Computed values

1. crystalline NbN/a-Al₂O₃ stack: r2SCAN with HSE06 band edges (remark: a learned potential made the glass; doubtful) hole barrier 5.021 eV
2. La3Mo on amorphous ZrO2: r2SCAN with HSE06 band edges (remark: a learned potential made the glass; doubtful) hole barrier 4.394 eV
3. crystalline PtW/a-Al₂O₃ stack, with 2 interfacial O atoms per nm²: r2SCAN with HSE06 band edges (remark: a learned potential made the glass; doubtful) hole barrier 3.601 eV
4. crystalline Zr₃Tl/a-ZrO₂ stack: r2SCAN with HSE06 band edges (remark: a learned potential made the glass; doubtful) hole barrier 4.25 eV
5. amorphous Ca0.9Si0.1O1.1 on GaN: r2SCAN with hybrid band edges (remark: a learned potential made the glass) hole barrier 0.639 eV
6. largely disordered AlZr/a-Al₂O₃ stack: r2SCAN with HSE06 band edges (remark: a learned potential made the glass; doubtful) hole barrier 4.648 eV
7. amorphous Lu0.6Sr0.4O0.79N0.34 on GaN: r2SCAN with hybrid band edges (remark: a learned potential made the glass) hole barrier -0.794 eV
8. 4H-SiC/a-Hf₀.₈Nb₀.₂O₁.₈N₀.₂ interface: r2SCAN with hybrid band edges (remark: a learned potential made the glass) hole barrier 1.66 eV